Crystal  System  Method  Remark  Initial-state O 1s binding-energy shift (relative to its element's mean in the defect-free film) [eV]  Initial-state O 1s binding-energy shift (relative to the same atom without the defect) [eV]
amorphous InGaZnO₄ with a low mass density of 4.75 g cm⁻³  O atom (bonded to 2 In and 1 Ga; 3.16 Å from the defect) at an O vacancy (charge +2; the missing O was bonded to 3 In and 1 Ga; nearest metals In at 2.0 Å, Ga at 2.2 Å, In at 2.4 Å, In at 2.8 Å and Zn at 3.5 Å)  r²SCAN  not checked against measurements; a learned potential made the glass; without the cell's charged background, about 0.2 eV higher per unit of positive charge; with the core hole its sign may differ  -0.28  -0.11